- NbN metal gate on 1.4 nm of HfO2 over 0.7 nm of SiO2 with 1 scandium, 3 nitrogen, 4 tungsten and 4 carbon atoms in the capping, oxygen, contact and second planes respectively: Tsu-Esaki tunnelling with the PBEsol/HSE06 barrier and PBEsol band mass log₁₀ of the gate current density J_g -2.22 A/cm²
- WC/HfO2/SiO2 stack (t_HfO2 = 2.6 nm, t_SiO2 = 0.4 nm) with 1 cap-plane Y and 2 oxygen-plane N atoms: Tsu-Esaki tunnelling with the PBEsol/HSE06 barrier and PBEsol band mass log₁₀ of the gate current density J_g -5.76 A/cm²
- TaC on 1.8 nm HfO2 and 0.7 nm SiO2, cap plane with 1 Ti, oxygen plane with 2 N: Tsu-Esaki tunnelling with the PBEsol/HSE06 barrier and PBEsol band mass log₁₀ of the gate current density J_g -4.06 A/cm²
- MoC on 2.5 nm HfO2 and 0.7 nm SiO2, cap plane with 2 Sc, contact plane with 1 Nb: Tsu-Esaki tunnelling with the PBEsol/HSE06 barrier and PBEsol band mass log₁₀ of the gate current density J_g -6.89 A/cm²
- HfN/2.6 nm HfO2/0.5 nm SiO2 gate stack whose O layer contains 2 C and 1 N and whose second atomic layer contains 2 vacancy site(s): Tsu-Esaki tunnelling with the PBEsol/HSE06 barrier and PBEsol band mass log₁₀ of the gate current density J_g -4.29 A/cm²